compound; space group; case; theory; remark; result
Sc4IrCu2Al; R-3m; -; DFT-r2SCAN; -; DOS near EF (about ±0.2 eV) 0.557 states/eV per atom
Ga6As5Sb; Pmm2; Si substituting for As (site 2 of 3), 1 in 20; PET-OMAD-S (machine-learned potential); -; substitutional energy 0.99 eV
W3Mo2Ge2Si8; C2/m, #12; -; DFT-PBEsol; -; DOS near EF (about ±0.4 eV) 0.150 states/eV per atom
CoNi2B; Cmcm; (110) surface, 7.8 Å film; DFT-PBEsol; -; "DOS near EF (about ±0.2 eV) 1.009 states/eV per atom; degree of spin polarisation around EF -52.13 %; largest local magnetic moment (spin contribution) 1.584 Bohr magnetons"
U2O2Te; I4/mmm, #139; -; PBEsol+U; -; total magnetic moment per atom 1.20 Bohr magnetons per atom
Ba2SrPd; Immm, #71; (010) facet, 12.1-Å-thick slab; DFT-PBEsol; -; surface formation energy 0.41 J/m^2
IrPtNi2Al4; I4mm, #107; (100) facet, 10.1-Å-thick slab; DFT-HSE06; -; computed Eg 0.00 eV
Ti8Zn; I4/mmm, #139; (100) facet, 8.6-Å-thick slab; vdW-DF2; doubtful: it includes the strain energy of another functional's geometry; surface formation energy 1.77 J/m^2